First-principles data

Cu2Ag2Zn in I4/mmm, on the lattice of Pd2Ag2Zn by LAK => density of states within about 0.2 eV of the Fermi level 0.290 states/eV per atom
NiPdIn2 in P4/mmm, +6.75% [001]/[100] shear strain by rev-vdW-DF2 => density of states within about 0.2 eV of the Fermi level 0.417 states/eV per atom, mean Fermi velocity 7.664 10⁵ m/s, energy relative to the unstrained cell 13.00 meV/atom, shear stress 3.851 GPa
Ta3Nb5Au2 in Amm2, at 2 GPa by DFT-PBEsol => density of states within about 0.2 eV of the Fermi level 0.905 states/eV per atom
ordered AlP0.5As0.5 in R-3m, +2.4% equibiaxial strain in (0001) by r2SCAN-L => density of states within about 0.2 eV of the Fermi level 0.343 states/eV per atom, energy relative to the unstrained cell 9.935 meV/atom, mean in-plane stress, positive in tension 3.890 GPa
SnNi6Hf in P-6m2 by SCAN+rVV10 => density of states within about 0.2 eV of the Fermi level 0.451 states/eV per atom
PdY3Ba in Pm-3m by WC => density of states within about 0.2 eV of the Fermi level 1.472 states/eV per atom
Cu3Hf in Pm-3m by DFT-PBEsol => density of states within about 0.2 eV of the Fermi level 1.030 states/eV per atom, mean Fermi velocity 3.381 10⁵ m/s
MoTaSSe3 in P3m1 by r2SCAN+D3(BJ)+SOC => density of states within about 0.2 eV of the Fermi level 0.366 states/eV per atom
MoPbF6 in R-3m, with the lattice vectors of BaMoF6 by TASK => density of states within about 0.2 eV of the Fermi level 1.036 states/eV per atom, spin polarisation near the Fermi level 100 %, largest spin moment on one atom 1.872 μB
AlNiMo in Imma by SOGGA => density of states within about 0.2 eV of the Fermi level 0.568 states/eV per atom
CrB in Cmcm by DFT-PBEsol => density of states within about 0.2 eV of the Fermi level 0.664 states/eV per atom, mean Fermi velocity 3.432 10⁵ m/s
GaIr2Sc in Fm-3m, -2% equibiaxial strain in (110) by WC => density of states within about 0.2 eV of the Fermi level 0.114 states/eV per atom
Zn2Y in P-62m by r2SCAN+SOC => density of states within about 0.2 eV of the Fermi level 0.752 states/eV per atom
In5N4 in R-3m, with the lattice vectors of Sc5N4 by DFT-r2SCAN => density of states within about 0.2 eV of the Fermi level 0.062 states/eV per atom
Ti4Si2CN in P-3m1 by r2SCAN+SOC => density of states within about 0.2 eV of the Fermi level 0.374 states/eV per atom
AuCaBa2 in P4/mmm by AM05 => density of states within about 0.2 eV of the Fermi level 1.062 states/eV per atom, mean Fermi velocity 3.139 10⁵ m/s
Au5SiP in P4/mmm by DFT-HSE06 => density of states within about 0.2 eV of the Fermi level 0.250 states/eV per atom
PtTi2ZrO in I4/mcm by DFT-PBEsol => density of states within about 0.2 eV of the Fermi level 0.788 states/eV per atom, shear modulus (Hill average) 66.07 GPa, Young's modulus (Hill average) 178.3 GPa, elastic constant C11 300.1 GPa, elastic constant C12 165.3 GPa, elastic constant C13 137.5 GPa
Zn3Al in R-3m by r2SCAN-L => density of states within about 0.2 eV of the Fermi level 0.290 states/eV per atom, mean Fermi velocity 13.60 10⁵ m/s
CdCu2GeSeTe3 in Cm, -1.5% equibiaxial strain in (001) by SG4 => density of states within about 0.2 eV of the Fermi level 0.050 states/eV per atom, energy relative to the unstrained cell 2.356 meV/atom, mean in-plane stress, positive in tension -0.921 GPa
InAl2AsBi2 in P3m1, on the lattice of InAl2AsSb2 by DFT (LDA) => density of states within about 0.2 eV of the Fermi level 0.073 states/eV per atom
ScNb2Mn3 in P4/mmm, at 2 GPa by r2SCAN+SOC (remark: doubtful: the cells may be in different spin or electronic states, so their differences needn't come from the stated change) => density of states within about 0.2 eV of the Fermi level 0.678 states/eV per atom, largest spin moment on one atom 2.685 μB, largest orbital moment on one atom, in size 0.011 μB
HfPdAgSi2 in I-4m2, on the lattice of HfPdCuSi2 by optB88-vdW => density of states within about 0.2 eV of the Fermi level 0.283 states/eV per atom
CuTa5 in Cmmm by DFT-r2SCAN => density of states within about 0.2 eV of the Fermi level 1.039 states/eV per atom, Drude plasma energy (mean over directions) 5.114 eV, resistivity times mean free path, ρλ (mean over directions) 8.232 10⁻¹⁶ Ω m²